We ran DFT-r2SCAN on B migration by the interstitial mechanism in 3C-SiC (F-43m) (path: the lowest for long-range travel, charge +3) (remark: not checked against measurements) and found that its lowest principal value of the migration dipole tensor, P_saddle − ⟨P_ground⟩ with the ground state averaged over its orientations (positive when it dilates the lattice) is -4.5 eV, its middle eigenvalue of ΔP = P_saddle − ⟨P_ground state⟩, with ⟨ ⟩ the average over orientations (positive for lattice expansion) is 3.8 eV and its max. principal value of the migration dipole tensor, transition state minus orientational average of the ground state (> 0 for expansion) is 19.2 eV.
We ran HSE06 ΔSCF on r2SCAN geometries on an In atom (with a share of the trapped electrons; neighbours O at 2.04, 2.42 and 2.43 Å; H at 2.35 Å; nearest metal In at 2.82 Å; 2.22 Å from the defect) at an O vacancy holding one H (charge -1; as H on metal; the missing O was bonded to 1 In and 3 Zn; nearest metals Zn at 1.8 Å, Zn at 2.1 Å, In at 2.2 Å, Zn at 2.4 Å and Zn at 3.3 Å) in amorphous In-Zn oxide (In:Zn = 1:1) (remark: not checked against measurements; a learned potential made the glass; it may ionize in a larger cell; metals trap two of the electrons, and in HSE06 such forms are almost never as stable as charge +1; without the cell's charged background, about 0.2 eV higher per unit of positive charge) and found that its In 3d binding energy relative to the average for indium in the defect-free film is -0.13 eV.
We ran PBE0-D3(BJ)//ωB97X-D3(BJ) on the TiCl3⁻ + CF3 channel of dissociative attachment to Ti(CF3)Cl3 in the gas phase (remark: not checked against measurements) and found that its 0 K thermochemical limit for the reaction is -0.19 eV.
We ran ωB97M(2)//PBE0-D3(BJ) on the gas-phase reaction Hf(iPr)(OMe)3 → HfH(OMe)3 + propene (remark: not checked against measurements) and found that its single-step enthalpy barrier at 298 K is 148.4 kJ mol⁻¹.
When the gas-phase reaction Ni(dmap)2 + NH3 → Ni(NH2)(dmap) + Hdmap (dmap: 1-dimethylamino-2-propoxo) is calculated with transition-state theory on CCSD(T)//ωB97M-V (remark: not checked against measurements; the saddle lies below the separated products; a ground state's spin is unsure; the products need a change of spin; the barrier from the reactants' complex may be much higher), the decadic logarithm of the rate per molecule (s⁻¹) at T = 200 °C with 100 Pa of the co-reactant is -8.4, the decadic logarithm of the rate per molecule (s⁻¹) at T = 300 °C with 100 Pa of the co-reactant is -6.5 and the decadic logarithm of the rate per molecule (s⁻¹) at T = 400 °C with 100 Pa of the co-reactant is -5.1.
When the aqueous reaction H3PO4 + Zn(OH)(OSn(OH)3)(H2O)2 → Sn(OH)3(OP(O)(OH)2) + Zn(OH)2(H2O)2 (un-ionized molecules at 1 M in pure water, without explicit solvation) is calculated with DLPNO-CCSD(T)/CBS//B3LYP-D4 plus ωB97M-V/SMD solvation (remark: checked against only a few measurements), the ΔG of reaction (25 °C) is -5.1 kJ mol⁻¹.
We ran rev-vdW-DF2 on r2SCAN+rVV10 geometries on single Al atom on bicrystalline freestanding monolayer h-BN, 21.8° tilt boundary, 5-7 ring structure with N-N bonds (remark: not checked against measurements; a trap on the path costs more to leave; from below, a trap on the path costs more to leave; the highest hop lies on one face, not in the crossing) and found that its activation energy for passing through the sheet from above, starting from the landing site is 0.45 eV and its energy barrier for penetration through the sheet from below, measured from the landing site is 0.49 eV.
We ran HSE06 ΔSCF on the mean line of the regular O atoms inside the amorphous HfO2 in a stack of HfO2 on Ga-terminated GaAs(001) (remark: one small model of the interface) and found that its E_VBM(GaAs) − ECL(O 1s), calibrated to one measured line is 529.65 eV.
We ran RPBE//r2SCAN+rVV10 on the reaction Sn (second layer) + Ge (top layer) → Sn (top layer) + Ge (second layer) (direct exchange between the top two layers; the two bonded atoms swap places directly, with no adatom or vacancy to help) on clean Ge(001)-(2×1) (slab model with a 2.56 nm² lateral cell) (remark: not checked against measurements; a bare dimer is flat rather than buckled in some state) and found that its E_rxn is -0.23 eV and its ΔE to the best-site product found is -0.30 eV.
When C2 dissociation (C2* → 2 C*) on the mixed Co/Si termination of CoSi2(110) is calculated with harmonic transition-state theory on rev-vdW-DF2 (remark: this method missed its lab check on barriers; the surface itself rearranges), the log10(kf/s⁻¹) at 200 °C is -3.5, the log10(kf/s⁻¹) at 300 °C is -0.6, the log10(kf/s⁻¹) at 400 °C is 1.4 and the log10 of the reverse rate coefficient in s⁻¹ per surface site at 300 °C, for unit coverages of the reacting species is 5.2.
We ran HSE06 (partly with r2SCAN force constants) + T-matrix and Boltzmann transport on W_{Al} in Al1 N1 (charge state +3, free-carrier scattering neglected, directionally averaged) (remark: the same calculation in r2SCAN missed its lab check on dopants that give free carriers; the defect's scattering is probably a little low; rough, as it's largely extrapolated to long waves) and found that its lattice thermal conductivity (LTC) with 1 × 10^21 defects/cm^3 at room temperature is 22.8 W/(m·K).
When the hydrogen–vanadium neutral-atom pair in isolation (ΔE = E_pair − ΣE_atom, lowest electronic state identified) is calculated with scalar-relativistic MP2 (remark: not checked against measurements), the interatomic potential at 0.6 Å is 37.30 eV, the interatomic potential at 0.7 Å is 21.87 eV, the interatomic potential at 0.8 Å is 12.92 eV, the interatomic potential at 0.9 Å is 7.446 eV, the interatomic potential at 1 Å is 3.889 eV and the interatomic potential at 1.1 Å is 1.522 eV.
When the reaction In(C2H5)* + F* + Zn(C2H5)2(g) → In(C2H5)2* + ZnF(C2H5)(g) at a top In atom (originally bonded to 3 O and 3 F) on fluorinated bixbyite In2O3(111) with 3.4 F/nm² (periodic surface cell, 1.78 nm² in area) is calculated with RPBE//r2SCAN+rVV10 (remark: not checked against measurements; a state may be metastable), the ΔE_rxn for the ligand-uptake step is 0.91 eV.
We ran DFT-r2SCAN on a Ga atom (neighbours O at 1.87, 1.88, 1.89, 1.99 and 2.12 Å; nearest metal Zn at 2.88 Å; 2.62 Å from the defect) at interstitial H (charge 0; as H on metal; nearest metals Zn at 2.0 Å, Ga at 2.1 Å, Ga at 2.6 Å, Ga at 2.9 Å and Ga at 3.2 Å) in amorphous 1:4:1 indium-gallium-zinc oxide (remark: a learned potential made the glass; this form is never the stable one in HSE06) and found that its s contribution to the local spin moment in the PAW sphere is -0.002 electrons, its on-site p spin magnetisation within the PAW radius is -0.003 electrons and its d-orbital spin population in the atom's PAW sphere is 0.000 electrons.
When Nb1 Si2 (P6_222) (off-stoichiometric, +0.2 at.% Si) is calculated with r2SCAN + transition-state theory with r2SCAN vibrations (remark: this method missed its lab check on diffusion in compounds; a lower path may exist), the Arrhenius activation energy of the basal-plane mass-transport diffusion coefficient of complete formula units (not a tracer coefficient) at 300 °C is 4.36 eV, the log10 D of whole formula units (D in cm²/s, net transport, not tracer) at 100 °C, perpendicular to the c axis is -61.9, the log10 D of whole formula units (D in cm²/s, net transport, not tracer) at 300 °C, perpendicular to the c axis is -41.2, the log10 D of whole formula units (D in cm²/s, net transport, not tracer) at 400 °C, perpendicular to the c axis is -35.6, the frequency factor for net diffusion of entire formula units perpendicular to the c axis (not tracer diffusion) is 0.001 cm²/s and the ΔV* of the net-transport diffusivity of whole formula units (not tracer), in the basal plane is 0.86 atomic volumes.
We ran optB88-vdW//r2SCAN+rVV10 on the reaction [C5H7O2]* + HfCl4 → Cl* + [C5H7O2]HfCl3* at a full inhibitor layer of acetylacetone (enol) (bound by Hacac + OH* → C5H7O2* + H2O; 3.1 per nm²) on amorphous Ta2O5 with 4.7 OH/nm² (1.27 nm² of surface per supercell) (remark: not checked against measurements; in the adsorbed product the ligand only bridges to the surface; one patch of a glass that a learned potential made; the slab has a lower form) and found that its ΔEr for forming the adsorbed products from the non-interacting reactants is -1.20 eV.